HfTiO4 (P-42_1m, No. 113), (1 0 0) surface, 9.5 Å film by DFT-PBEsol → E_vac − E_VBM 7.59 eV
CuI (P3m1), sheet, 3 layers by DFT-HSE06 → E_vac − E_VBM 5.56 eV; vs expt.: CuI (F-43m): ionisation energy = 6 eV (photoemission threshold)